Task: estimate the LC-ωPBE-D3(BJ)/SMD//B3LYP-D4 result for the reaction H2O + Si(OH)(SiH3)2(OSiH3) → Si(OH)2(SiH3)(OSiH3) + SiH4 in aqueous solution (1 molar in pure water, molecules treated as undissociated, explicit solvent omitted) (remark: checked against only a few measurements).
Answer: Gibbs energy of reaction at 25 °C -113.3 kJ/mol

Q: What does rev-vdW-DF2//r2SCAN+rVV10 give for MgCp2 adsorbed on fluorinated monoclinic ZrO2(-111), with 18.0 F per nm² (coverage 0.75 per nm², intact) (remark: not checked against measurements; partly dissociated, with a bond stretched by over 18%; the surface is metastable, as it has a lower form; a bond of the surface opens)?
A: The adsorption energy (negative if bound) is -0.74 eV.

Task: estimate the PBEsol result for Cl substituting for Ni at the coincidence interface of NiAl(110) with Ta-terminated WC-type TaN(0001) (one solute atom per 1.51 nm², matched at 13:20 surface cells, rotated by 16.1°, TaN strained by 1.5% and -0.6%) (remark: the same calculation in r2SCAN missed its lab check; an idealized interface, with no sites tried inside the TaN; the conductor would break within itself first).
Answer: Rice-Wang change in the work of separation per solute atom (negative if embrittling) (solute on the NiAl fracture surface) -2.94 eV

Q: What does r2SCAN+rVV10 give for OH-for-Se substitution in a free-standing octahedral (1T) HfSe2 monolayer (remark: depends on the cell's size; a lower bound, as the guest's own compounds aren't counted; not checked against measurements)?
A: The formation energy when neutral (Hf-rich, with O from O2 gas and H from H2 gas) is -4.09 eV and the formation energy when neutral (Se-rich, with O from O2 gas and H from H2 gas) is -1.89 eV.

Q: What does RPBE//rev-vdW-DF2 give for the reaction AlH3I* + TaI4* → TaHI4* + AlH2I* on the Al-terminated Al3Ta(110) surface (remark: this method puts whole depositions too far uphill)?
A: The reaction energy (each species adsorbed separately) is -0.05 eV.

Task: estimate the r2SCAN+rVV10 result for a freestanding (11-20)-oriented film of wurtzite GaN (P63mc, 10 cation layers thick) (after adsorption of 1 NH3 per 29 Å² on each of the two surfaces) (remark: not checked against measurements).
Answer: surface stress along the cell's 5.19 Å edge (positive if tensile) -0.46 N/m, surface stress perpendicular to the cell's 5.19 Å edge (positive if tensile) -0.68 N/m and magnitude of the shear surface stress along the cell's 5.19 Å edge 0.00 N/m

Task: estimate the RPBE on rescaled r2SCAN geometries result for a self-supporting film (orientation (110), thickness 0.67 nm) of Mo (space group Im-3m) (3 layers of atoms, upper face decorated with ordered chlorine adatoms (7.1 nm⁻²), J ∥ [1-1-1], T = 300 K) (remark: not checked against measurements; the adsorbed atoms are so close that they probably repel and overlap).
Answer: ballistic conductance per width (Fermi level shifted by -0.2 eV) 10.5 G₀/nm, ballistic conductance per width (Fermi level shifted by -0.1 eV) 10.1 G₀/nm, ballistic conductance per width (Fermi level shifted by +0.1 eV) 9.92 G₀/nm and ballistic conductance per width (Fermi level shifted by +0.2 eV) 10.2 G₀/nm

Q: What does ωB97M-V//PBE0-D3(BJ) give for the gas-phase reaction GaMe2(NC4H8) → GaMe2 + NC4H8 (NC4H8: pyrrolidino) (remark: not checked against measurements)?
A: The bond dissociation enthalpy at 298 K is 325.5 kJ/mol, the Gibbs energy of reaction at 298 K and 1 bar is 273 kJ/mol, the Gibbs energy of reaction at 500 K and 1 bar is 235 kJ/mol and the Gibbs energy of reaction at 700 K and 1 bar is 197 kJ/mol.